Computed values

We ran r2SCAN+rVV10 on SrAlSiN3 [Cc] and found that its bulk modulus K is 174 GPa.
When Cr3V3Si2 [R32, No. 155] is calculated with r²SCAN, the bulk modulus K is 239 GPa.
We ran r²SCAN on AgBe4Cd3Sn8P16 [I-4] and found that its bulk modulus K is 72 GPa.
We ran r²SCAN on RhNiHf4 [F-43m, No. 216] and found that its bulk modulus K is 152 GPa.